Formula; System; Functional; Remark; Quadrupole coupling C_Q of ¹⁷O [MHz]; Field-gradient asymmetry η
amorphous InGaZnO4 of low density (5.53 g/cm³); O atom (bonded to 3 Ga and 1 Zn at 1.85 to 2.43 Å), defect-free, quenched sample 7; DFT (r2SCAN); "such values missed their lab check; a learned potential made the glass"; 3.20; 0.27